{"compound": "orthorhombic ZnHgBeS3", "space_group": "Imm2", "system": "under biaxial strain of -0.75% in the (100) plane", "method": "PET-OMAD-S (machine-learned potential)", "volume [Å³/atom]": 19}
{"compound": "triclinic CdAgCuGeS3Se", "space_group": "P1", "method": "PBEsol", "volume [Å³/atom]": 22}
{"compound": "tetragonal In2ZnZr", "space_group": "P4/mmm", "method": "r²SCAN", "volume [Å³/atom]": 20}
{"compound": "PbS2", "space_group": "Pa-3", "method": "HSE06", "volume [Å³/atom]": 28}
{"compound": "trigonal SnRu3Zr2", "space_group": "P-3m1", "method": "HSE06", "volume [Å³/atom]": 17}
{"compound": "orthorhombic TaAgCs2Se4", "space_group": "Fddd", "system": "[010] axis strained uniaxially by +2%", "method": "PET-MAD-S 1.6 (machine-learned potential)", "volume [Å³/atom]": 36}
{"compound": "cubic MoBaO3", "method": "WC", "volume [Å³/atom]": 13}
{"compound": "rhombohedral Pt3Te2", "space_group": "R32", "method": "MS-B86bl", "volume [Å³/atom]": 21}